Calculated properties

SrTi(BO3)2 [R-3] / r2SCAN+rVV10 / ρ_calc 3.77 g/cm3 / energy relative to the most stable decomposition products 25 meV/atom / cohesive energy E_c 6.75 eV/atom
CaNiZn2 [Cmcm] / DFT (r2SCAN) / bulk modulus B_0 54 GPa
ScPt5Te2 [I4/mmm], (001) surface / DFT (r2SCAN) / surface energy σ 0.08 J m-2
MgMoN2 [P-6m2] / DFT (r2SCAN) / theoretical energy band gap 0.49 eV
Ca14Ac7P6NI28 [P3] / DFT (r2SCAN) / bulk modulus B_0 12 GPa
Ni4GeSi [Pnma], (114) surface, spin-paired calculation / DFT (r2SCAN) / work function φ 4.95 eV
CsV6Sn2Sb4 [C2/m] / r2SCAN+rVV10 / average volume per atom 23.6 Å3/atom
BaAl2ZrO6 [P-1] / DFT (r2SCAN) / ρ_calc 4.45 g/cm3 / energy relative to the most stable decomposition products 31 meV/atom / cohesive energy E_c 6.61 eV/atom
CsNi2SiO3(AsO4) [R-3] / r2SCAN+U+rVV10 / theoretical energy band gap 3.70 eV
CaCeTiN3 [C2/c], neutral N vacancy, N-rich limit / DFT (r2SCAN) / formation enthalpy 3.84 eV
K13Sc24S40 [Cm] / r2SCAN+rVV10 / enthalpy of formation -2.09 eV/atom
BiScO4 [P2/c], (11-1) surface / the study of adsorption in HSE06+D4 (starting from r2SCAN's structures) / ΔE_H* (HSE06+D4) -2.72 eV
SmMnSb2 [P4/nmm], neutral Mn vacancy / DFT (r2SCAN) (remark: 4f moments left out) / net magnetic moment of the vacancy supercell relative to the pristine supercell 3.93 μB
Ag4PbMg13In2Te20 [P1], neutral Ag vacancy, Ag-rich limit / r2SCAN+rVV10 / formation enthalpy 0.13 eV
Ni2CuAl [P-3m1] / DFT (r2SCAN) (remark: the magnetic order is undecided) / total magnetic moment per atom 0.08 μB per atom
Np2Te3 (neptunium(III) telluride) [Pnma] / r2SCAN+rVV10 / maximum atomic magnetic moment μ_max 3.88 μB / magnetic polarization J 0.59 T / energetic preference for ferromagnetism over the lowest-lying alternative ordering 7 meV per magnetic atom